{"compound": "amorphous InGaZnO4 (a-InGaZnO4)", "system": "O atom (bonded to 1 In and 3 Zn; 3.52 Å from the defect) at an O vacancy holding one H (charge -1; as H on metal; the missing O was bonded to 1 In, 1 Ga and 1 Zn; nearest metals In at 1.6 Å, Ga at 1.7 Å, Zn at 2.5 Å, Zn at 2.7 Å and Ga at 3.7 Å)", "method": "LAK on r2SCAN geometries", "remark": "such values missed their lab check; a learned potential made the glass; metals trap two of the electrons, and in HSE06 such forms are almost never as stable as charge +1", "NQCC C_Q for ¹⁷O [MHz]": 1.27}